DFT results

## Al5S6 (C2/m)
DFT (LDA) results
electronic density of states near the Fermi level (within about 0.4 eV): 0.244 states/eV per atom

## CsHS (I4/m), (101) surface, 12.0 Å film
DFT-r2SCAN results
electron affinity: 0.74 eV

## Nb4Pt5Ge5 (C2), neutral Pt vacancy (VPt) (7-fold site), 28-atom host supercell, chemical potentials taken from the elemental phases
DFT-r2SCAN results
E_form: 2.83 eV

## CaPt2Ga2 (P4/nmm)
DFT-PBEsol results
remark: without LO-TO splitting
top zone-centre optical mode: 247 1/cm

## InGa3Al4As8 (Pm), neutral As vacancy (VAs) (site 6 of 8), 64-atom host supercell, chemical potentials taken from the elemental phases
MACE-MPA-0 (machine-learned potential) results
E_form: 3.54 eV

## In4Ga2As3Sb3 (Pm), neutral antisite Ga on the As sublattice (GaAs) (site 2 of 3), supercell of 24 atoms
OFR2 results
electronic density of states near the Fermi level (within about 0.4 eV): 0.196 states/eV per atom

## Au4Zn (R-3m), (0001) face, 11.4 Å thick film
DFT-HSE06 results
theoretical energy gap: 0.00 eV

## La3Rh2CuIn3 (P31m), neutral antisite La on the In sublattice (LaIn), supercell of 27 atoms
r2SCAN+rVV10 results
electronic density of states near the Fermi level (within about 0.4 eV): 0.602 states/eV per atom